With PBE+D3(BJ), we obtain for monoclinic MoReS₄ (No. 8) a density of states within about 0.2 eV of the Fermi level of 0.447 states/eV per atom.
With DFT (r2SCAN), we obtain for rhombohedral TaVMoC₂ (No. 160) (under uniaxial strain of +1.5% in the [11̄00] direction) a density of states within about 0.2 eV of the Fermi level of 0.625 states/eV per atom, an energy relative to the unstrained cell of 2.727 meV/atom and a uniaxial stress, positive in tension of 5.136 GPa.
Calculations on rhombohedral CdCrTe₂ (No. 160) with DFT (LDA) yield a density of states within about 0.2 eV of the Fermi level of 0.501 states/eV per atom, a mean Fermi velocity of 3.512 10⁵ m/s, a spin polarisation near the Fermi level of 100 % and a largest spin moment on one atom of 3.559 μB.
Calculations on orthorhombic CoPdGeSi (No. 25) (same cell size and shape as CoNiGeSi) with WC yield a density of states within about 0.2 eV of the Fermi level of 0.491 states/eV per atom, a mean Fermi velocity of 3.518 10⁵ m/s and a largest spin moment on one atom of 0.134 μB.
Calculations on millerite (NiS) (R3m) with SCAN yield a density of states within about 0.2 eV of the Fermi level of 0.422 states/eV per atom.
Calculations on rhombohedral Cr2Se3 (R-3) (-1.2% biaxial strain in the (0001) plane) with WC (remark: doubtful) yield a density of states within about 0.2 eV of the Fermi level of 0.192 states/eV per atom and a spin polarisation near the Fermi level of 99.05 %.
With r²SCAN+D3(BJ)-ATM, we obtain for orthorhombic VNCl (No. 65) a density of states within about 0.2 eV of the Fermi level of 0.191 states/eV per atom, a spin polarisation near the Fermi level of 40.36 % and a largest spin moment on one atom of 1.008 μB.
Calculations on monoclinic HfTa₄C₅ (No. 12) (sheared by +1.5% between the [010] and [001] axes) with optB88-vdW yield a density of states within about 0.2 eV of the Fermi level of 0.276 states/eV per atom.
Calculations on CoAl (P213) (on the lattice of CoSi) with PW91 yield a density of states within about 0.2 eV of the Fermi level of 0.683 states/eV per atom.
Calculations on monoclinic TaNb₂C₃ (No. 8) with DFT (r2SCAN) yield a density of states within about 0.2 eV of the Fermi level of 0.779 states/eV per atom.
With optB88-vdW, we obtain for A15 Nb₃Al a density of states within about 0.2 eV of the Fermi level of 1.491 states/eV per atom.
With DFT (LDA), we obtain for rhombohedral SnSiGe₂ (No. 160) (under uniaxial strain of +1.6% in the [0001] direction) a density of states within about 0.2 eV of the Fermi level of 0.081 states/eV per atom.
Calculations on cubic RuTi₂ (No. 225) (same cell size and shape as CoTi₂) with DFT (r2SCAN) yield a density of states within about 0.2 eV of the Fermi level of 1.325 states/eV per atom.
Calculations on cubic PtNiSi (No. 216) (under 20 GPa) with DFT (LDA) yield a density of states within about 0.2 eV of the Fermi level of 0.554 states/eV per atom and a mean Fermi velocity of 7.150 10⁵ m/s.
Calculations on Mo2GaC MAX phase (P63/mmc) (-0.75% biaxial strain in the (0001) plane) with WC yield a density of states within about 0.2 eV of the Fermi level of 0.560 states/eV per atom.
Calculations on tetragonal Cd₃BN₃ (No. 123) (same cell size and shape as Mn₃BN₃) with DFT (r2SCAN) yield a density of states within about 0.2 eV of the Fermi level of 0.088 states/eV per atom.